| Formula | Symmetry | Case | Theory | Remark | Electron work function [eV] | lab value |
|---|---|---|---|---|---|---|
| MoPt2-type VPt2(0 0 1) | - | 8.4 Å thick layer | PBE | - | 5.16 | - |
| CuZn(11-20) | R-3m | 3.9 Å thick layer | PBEsol | - | 3.69 | - |
| PdAuSn8(0 1 0) | C222 | 11.5 Å thick layer | r2SCAN | - | 4.14 | - |
| WMo(0 1 0) | Cmme | 6.7 Å thick layer | r2SCAN | - | 4.85 | - |
| VFeSb(1 1 0) | F-43m | 4.1 Å thick layer | LDA | doubtful | 4.54 | - |
| lacunar spinel V4GaS8(0 0 1) | F-43m | 9.6 Å thick layer | LDA | doubtful | 5.32 | - |
| Ni2AuSn | Cmcm | (001) surface, 4.3 Å film | vdW-DF-cx | - | 4.53 | - |
| C16 Al2Cu(1 0 1) | - | 9.4 Å thick layer | rVV10 | - | 4.64 | - |
| rock-salt ZrC | Fm-3m | (001) surface, 11.8 Å film | WC | - | 4.16 | ZrC (Fm-3m): work function 3.8 eV |
| FeCoNi | - | thin (001)-oriented layer, ~12 Å thick, indexed on the ordered crystal's axes, outermost Fe replaced by Pd | revPBE | - | 4.84 | - |
| Ca2CuO3 | - | thin (001)-oriented layer, around 12 Å in thickness | PBEsol | - | 2.77 | - |
| Sr2LaTaAs4 | C2/m | (100) surface, 7.1 Å film | vdW-DF2 | - | 1.33 | - |
| T′-La2CuO4 | I4/mmm | (100) surface, 4.0 Å film | optB88-vdW | - | 4.65 | - |
| MnB2(11-20) | P6/mmm | 7.5 Å thick layer | PBE | not the ground state | 5.48 | MnB2 (P6/mmm): work function 4.14 eV (probably effective work function, thermionic emission) |
| Ni2AuInBi(11-20) | P3m1 | 8.7 Å thick layer | LDA | - | 4.55 | - |
| CaIn2 | P63/mmc | (11-20) surface, 7.3 Å film | r2SCAN | - | 3.85 | - |